| compound | space group | system | method | remark | relative energy taking the P3m1 atomic ordering with 20% unlike-species pairs as zero [meV/atom] |
|---|---|---|---|---|---|
| Ge2BiGaTe5 | P3m1 | P3m1-ordered, unlike-pair fraction 10% | optB86b-vdW | doubtful: it includes the strain energy of another functional's geometry | 9.229 |
| Ge2SbInTe5 | P3m1 | P3m1-ordered, unlike-pair fraction 10% | r2SCAN meta-GGA | doubtful: it includes the strain energy of another functional's geometry | 8.922 |
| Pt5S7Se3 | P3m1 | P3m1-ordered, unlike-pair fraction 30% | r²SCAN+rVV10 | doubtful: it includes the strain energy of another functional's geometry | -0.169 |
| In2GaAlP4 | P3m1 | P3m1 order with 10% unlike pairs | DFT-LDA | doubtful: it includes the strain energy of another functional's geometry | -0.005 |
| Si2SbAsTe5 | P3m1 | P3m1 order with 30% unlike pairs | MACE-MPA-0 (machine-learned potential) | doubtful: it includes the strain energy of another functional's geometry | -5.513 |
| In2GaAlN4 | P3m1 | P3m1-ordered, unlike-pair fraction 30% | GFN1-xTB (tight binding) | - | -17.78 |
| SnSSe | P3m1 | P3m1 order with 40% unlike pairs | PET-OMat-S+D3(BJ) (machine-learned potential) | - | 2.754 |
| Mo2S3Te | P-3m1 | P3m1-ordered, unlike-pair fraction 5% | GGA-PBE | doubtful: it includes the strain energy of another functional's geometry | 3.264 |
| CdHgZn2Se4 | P3m1 | P3m1 order with 30% unlike pairs | PET-OMAD-S (machine-learned potential) | - | -0.409 |
| Ge2BiAsTe5 | P3m1 | P3m1-ordered, unlike-pair fraction 10% | LAK | doubtful: it includes the strain energy of another functional's geometry | 16.99 |
| Ge2SbAlTe5 | P3m1 | P3m1-ordered, unlike-pair fraction 10% | PET-MAD-S 1.6 (machine-learned potential) | doubtful: it includes the strain energy of another functional's geometry | 16.59 |
| Mg2CdZnTe4 | P3m1 | P3m1-ordered, unlike-pair fraction 10% | GGA-PBEsol | - | -0.755 |
| Nb2Se3Te | P-3m1 | P-3m1 order with 5% unlike pairs | SevenNet-0 (machine-learned potential) | doubtful: it includes the strain energy of another functional's geometry | 13.87 |
| Cd4SSeTe2 | P3m1 | P3m1-ordered, unlike-pair fraction 30% | HSE06 hybrid DFT | doubtful: it includes the strain energy of another functional's geometry | 1.281 |
| HfTa2NbN4 | P-6m2 | P-6m2-ordered, unlike-pair fraction 40% | r2SCAN meta-GGA | doubtful: it includes the strain energy of another functional's geometry | -6.509 |